Simulation summary

With DFT (r2SCAN), we obtain for trigonal Mg2O9SbSc3 (P3) a D_calc of 4.42 g/cc and a crystal binding energy relative to isolated atoms of 6.00 eV per atom.

Experimentally, Ag2O (cubic, Pn-3m) has a density of 7.14 g/cm³ (289.65 K) and a cohesive energy of 2.9219 eV per atom (0 K). With DFT (PBE), we obtain for rhombohedral Ag2O (argentous oxide) (R-3m) a D_calc of 8.71 g/cc, a formation energy ΔEcp relative to the most competing phases of 169 meV per atom, a crystal binding energy relative to isolated atoms of 2.65 eV per atom and a density of states at the Fermi energy of 0.48 per eV per atom.

Calculations on orthorhombic BrLaO2Sr (Cmcm) with r2SCAN+D3 yield a D_calc of 5.03 g/cc and a formation energy ΔEcp relative to the most competing phases of 24 meV per atom.

With DFT (r2SCAN), we obtain for orthorhombic GaGeY3 (Pmc21) a D_calc of 5.45 g/cc, a formation energy ΔEcp relative to the most competing phases of 34 meV per atom, a crystal binding energy relative to isolated atoms of 4.60 eV per atom and a density of states at the Fermi energy of 0.25 per eV per atom.

With DFT (PBE), we obtain for cubic Co4MnSc (F-43m) a D_calc of 7.14 g/cc, a formation energy ΔEcp relative to the most competing phases of 4 meV per atom, a crystal binding energy relative to isolated atoms of 4.86 eV per atom and a density of states at the Fermi energy of 1.21 per eV per atom.

Calculations on orthorhombic GePd2Y (Pnma) with DFT (r2SCAN) yield a D_calc of 8.53 g/cc, a formation energy ΔEcp relative to the most competing phases of -14 meV per atom, a crystal binding energy relative to isolated atoms of 4.99 eV per atom and a density of states at the Fermi energy of 0.34 per eV per atom.

With DFT (r2SCAN), we obtain for rhombohedral Ba2O6PbTe (R-3) a D_calc of 7.21 g/cc, a formation energy ΔEcp relative to the most competing phases of -17 meV per atom and a crystal binding energy relative to isolated atoms of 4.73 eV per atom.

With DFT (r2SCAN), we obtain for hexagonal AsAuMg (P63mc) a D_calc of 8.40 g/cc, a formation energy ΔEcp relative to the most competing phases of 103 meV per atom, a crystal binding energy relative to isolated atoms of 3.05 eV per atom and a density of states at the Fermi energy of 0.13 per eV per atom.